{"compound": "orthorhombic Ga1 Na5 O4", "space_group": "Pbca", "method": "DFT-r2SCAN", "electrons per atom (filled shells, Ga 4s)": 0.7, "band centre from the valence band top (filled shells, Ga 4s) [eV]": -7.34, "electrons per atom (filled shells, Ga 4p)": 0.9, "band centre from the valence band top (filled shells, Ga 4p) [eV]": -2.17, "electrons per atom (filled shells, O 2p)": 5.2, "band centre from the valence band top (filled shells, O 2p) [eV]": -0.94}
{"compound": "tetragonal Mn2 Pd1 Zr3", "space_group": "P4/mmm", "method": "DFT-r2SCAN", "net moment [μB/atom]": 0.75}
{"compound": "cubic B1 C1 Rh6 Y2", "space_group": "Fm-3m", "method": "DFT-r2SCAN", "colour CIELAB (L*)": 79, "colour CIELAB (a*)": -2, "colour CIELAB (b*)": -3, "colour CIELAB (C*)": 4}
{"compound": "Ba5CaTe6", "space_group": "C2/m", "method": "r²SCAN+rVV10", "elastic constant (C46) [GPa]": 10.6}
{"compound": "rhombohedral Cl2 H1 Na1", "space_group": "R-3m", "method": "DFT-r2SCAN", "energy of formation [eV/atom]": -1.31}
{"compound": "tetragonal Ag1 B1 S2", "space_group": "I-42d", "method": "DFT-r2SCAN", "distance to the next valence band [eV]": 0.05}
{"compound": "tetragonal Nd1 O4 Pd2", "space_group": "I41/a", "method": "DFT-r2SCAN", "states at the Fermi level [per eV per atom]": 0.60}
{"compound": "triclinic Ga3 N3 O1 Zn1", "space_group": "P1", "method": "DFT-r2SCAN", "bulk over shear modulus": 2.00, "longitudinal sound speed [km/s]": 6.87, "transverse sound speed [km/s]": 3.76, "mean sound speed [km/s]": 4.19, "Debye temperature [K]": 552, "minimum lattice thermal conductivity [W/(m K)]": 1.6}
{"compound": "rhombohedral K1 Li6 O6 Ru1", "space_group": "R-3m", "method": "DFT-r2SCAN", "net moment [μB/atom]": 0.00}
{"compound": "tetragonal Ca2 Co1 N1 Pt1", "space_group": "P4/mmm", "method": "DFT-r2SCAN", "net moment [μB/atom]": 0.00}
{"compound": "monoclinic rubidium fluorosulfite", "space_group": "P21/m", "method": "r²SCAN shifted to the HSE06 gap", "onset of direct absorption at 1 per μm [eV]": 5.81, "calculated onset above band gap [eV]": 0.00, "onset of direct absorption at 10 per μm [eV]": 5.89, "direct absorption at 589 nm [per μm]": 0.00, "efficiency of an ideal solar cell 0.5 μm thick by direct absorption [%]": 0.0}
{"compound": "tetragonal Mg3 Sc2", "space_group": "P4/mmm", "method": "DFT-r2SCAN", "elastic constant (C11) [GPa]": 65.5, "elastic constant (C12) [GPa]": 41.2, "elastic constant (C13) [GPa]": 41.5, "elastic constant (C33) [GPa]": 60.9, "elastic constant (C44) [GPa]": 53.9, "elastic constant (C66) [GPa]": 57.0}
{"compound": "monoclinic As1 Mg1 Na1 Te3", "space_group": "P21/m", "method": "r²SCAN+rVV10", "calculated least direct gap [eV]": 1.14, "calculated band gap with spin-orbit coupling [eV]": 0.91}
{"compound": "tetragonal Co2 Eu1 P2", "space_group": "I4/mmm", "method": "DFT-r2SCAN", "resistivity times mean free path along worst axis [×10⁻¹⁶ Ω m²]": 17.6, "spin polarisation of current [%]": 4}
{"compound": "V4O3F9", "space_group": "P1", "method": "r²SCAN+U", "nearest neighbours (V–O) [Å]": 1.61, "nearest neighbours (V–F) [Å]": 1.91}
{"compound": "rhombohedral I12 La6 Na1 Os1", "space_group": "R-3", "method": "r²SCAN+rVV10", "band centre from the valence band top (filled shells, I 5p) [eV]": -3.31}